Calculated properties

At the HSE06 ΔSCF on r2SCAN+rVV10 geometries level, a surface O atom (bonded to Si; accepting an H bond from N, accepting an H bond from O; 0.4 Å below the adsorbate-free surface's top heavy atom) beside reacted SiMe3(NEt2) (turned into C7H20NSi (with H from the slab, with no bond to the surface)) on a-SiO2 (4.1 OH/nm²) (coverage 0.69 per nm²) (remark: its lab check passed, but had no case like this; one small patch, and a learned potential made the glass; the surface is metastable, as it has a lower form; other products may be lower) shows an O 1s core-electron binding energy (CEBE) from the adsorbate-free substrate's vacuum level on a scale anchored to one measured line of 535.78 eV and a ΔBE(O 1s) vs. the substrate peak of -2.39 eV.